DFT results

crystal	symmetry	system	theory	remark	result
wet-etch step in which aqueous F⁻ together with NH4⁺ breaks the Si-O bond of Si(OSiH3)F2-OSiH3 (cluster model for SiO2)	-	3 further explicit waters, etchant at 1 mol/L, its parts already together, associative path	B3LYP-D4/C-PCM	this method missed its lab check	Gibbs free energy rise ΔG (25 °C, between the two barrier-defining points of ωB97M-V) 50.6 kJ/mol
the reaction CH3CO* → CH2CO* + H* on Ru(0001)	-	-	optB88-vdW//rev-vdW-DF2	not checked against measurements	ΔE of reaction with adsorbates at infinite separation -0.09 eV
diamond (C)	-	N at an interstitial site (N_i)	HSE	a lower state may be missing; this method missed its lab check on levels	0–0 transition energy for hole capture starting from charge state -1 3.95 eV; lattice relaxation energy for hole capture by the -1 charge state 0.04 eV; peak photon energy emitted if hole capture by the -1 charge state is radiative 3.91 eV; full width at half maximum of the emission band at 300 K for hole capture at charge -1 0.11 eV
SiH3N(C(CH3)(NCH3))(CH3) adsorbed on Sc/Si-terminated ScSi(010) (axes c < a < b)	-	-	detailed balance with unit sticking on rev-vdW-DF2	this method missed its lab check on binding energies	lg(k_des/s⁻¹) at T = 200 °C -4.9; lg(k_des/s⁻¹) at T = 300 °C -0.5; lg(k_des/s⁻¹) at T = 400 °C 2.5
YAG (Al5O12Y3)	Ia-3d	N-on-O substitution (N_O)	r²SCAN	the spin is unsure	m_loc(N), q = +1, PAW-sphere projection 1.08 μ_B; m_loc(N), q = 0, PAW-sphere projection 0.54 μ_B
monoclinic Ga2O3	-	Fe-on-Ga substitution (Fe_Ga), in its lowest form at each charge	DD-r2SCAN	not checked against measurements	relaxation volume in charge state 0 1.9 Å3
P–Cs pair (neutral atoms, isolated)	-	lowest electronic state found, spin-unrestricted	scalar-relativistic r2SCAN	-	number of excess majority-spin electrons at a distance of 1.2 Å 0.00; number of excess majority-spin electrons at a distance of 1.3 Å 0.00; number of excess majority-spin electrons at a distance of 1.4 Å 0.00; number of excess majority-spin electrons at a distance of 1.5 Å 0.00; number of excess majority-spin electrons at a distance of 1.6 Å 0.00; number of excess majority-spin electrons at a distance of 1.8 Å 0.00
MoOCl2* → MoCl2* + O* on the Si-terminated (10-11) surface of hexagonal MoSi2	-	-	harmonic transition-state theory on optB88-vdW//rev-vdW-DF2	the same calculation in rev-vdW-DF2 missed its lab check on barriers; a bond is so stretched that an adsorbate may be little more than its pieces	lg(k_rev/s⁻¹) at 300 °C, site-normalised, unit coverages 4.8
(0001)-oriented β-Si3N4 with 6.0 NH2 and 6.0 NH surface species per nm²	-	band of the N-H stretch of NH bonded to two Si (one mode per cell) at the reacting site after the step N-HfCl3* + NH3 → N-HfCl2(NH2)* + HCl (earlier: HfCl4 binds at N-H and loses Cl as HCl), 1.5 nm² cell	GGA-PBEsol	the product may have lower forms	avg. bond length (stretching bonds) 1.029 angstrom
ordered Ga0.125Al0.875N	Cm	Cl at an interstitial site (Cl_i), an ordered alloy	DD-RSH-CAM	-	nearest-neighbor Cl-N distance (charge state +1) 1.66 angstrom; nearest-neighbor Cl-Al distance (charge state -1) 2.18 angstrom
α-Al2O3	R-3c	interstitial Mo	DD-RSH-CAM	a lower state may be missing; the carriers may be the host's own; a charge may not be stable; this method missed its lab check	most positive stable charge 6 e
a free-standing (001) film of 6 cation layers cut from monoclinic (P21/c) HfO2	-	2×1 cell, bare, doped with 2 La for Hf and 1 O vacancy per 53 Å² cell, dopants in the second cation layer	r2SCAN on r2SCAN+rVV10 geometries	the same calculation in r2SCAN+rVV10 missed its lab check; the doped film is only metastable with the dopants in the middle	energy of segregation from the slab's innermost layers (negative when energetically favourable) -0.428 eV per La
hydrogenated amorphous silicon, with 10% H (modelled as H12Si108)	-	reaction Si-H + H2O → Si-OH + H2 of one molecule with one Si-H bond, at one 1.5 Å bond picked for a low transition state, with the attacked Si bonded to H at 1.50, Si at 2.32, Si at 2.37 and Si at 2.38 Å, and the leaving H to 1 Si, at the transition state	r2SCAN+rVV10	a learned potential made the glass; other bonds change too	partial charge of the attacked silicon from Bader analysis 0.24 e; Bader effective charge of the departing H atom -0.60 e; AIM charge on the oxygen atom from the reactant molecule -1.41 e; net Bader charge on the transferring H 0.64 e
elementary step Al(CH3)3Cl* → Al(CH3)2Cl* + CH3* on Al-terminated γ-phase TiAl(110)	-	-	harmonic transition-state theory on optB88-vdW//rev-vdW-DF2	the same calculation in rev-vdW-DF2 missed its lab check on barriers	log10 of the forward rate constant in s⁻¹ at 200 °C 8.9; log10 of the forward rate constant in s⁻¹ at 300 °C 9.5; log10 of the forward rate constant in s⁻¹ at 400 °C 9.9; lg(k_rev/s⁻¹) at 300 °C, site-normalised, unit coverages 5.6
interstitial O in amorphous In-Ga oxide (In:Ga = 1:5)	-	at a site where it rests at charge 0 as a peroxide ion, with O bonded to Ga at 1.99 Å, Ga at 2.07 Å, and O bonded to Ga at 1.88 Å, Ga at 2.34 Å, Fermi level at the conduction band minimum, against ½O2	HSE	a learned potential made the glass; not checked against measurements, and a related check on crystals missed; a single hole may be bound too weakly; one site in one model; a lower form of another sort isn't counted	E^f (q = -1) -0.61 eV
NH3-assisted hydrolysis of the Si–N bond in the silicon nitride cluster model Si(OH)3-NHSiH3 in aqueous solution	-	3 further explicit waters, etchant at 1 mol/L, associative path	r2SCAN-D4/SMD//B3LYP-D4	this method missed its lab check	ΔG(separated reactants → reactant complex) at 25 °C 12.8 kJ/mol; Gibbs free energy of the first transition state (Si-O bond formation) relative to the separated reactants at 25 °C 55.6 kJ/mol; Gibbs free energy of the first intermediate (adduct) relative to the separated reactants at 25 °C 48.1 kJ/mol; Gibbs free energy change from the separated reactants to the second intermediate, an adduct, at 25 °C 35.3 kJ/mol; Gibbs free energy of TS3 (H transfer) relative to the separated reactants at 25 °C 45.4 kJ/mol; Gibbs energy ΔG at 25 °C of the third intermediate (an adduct) referenced to infinitely separated reactants 26.6 kJ/mol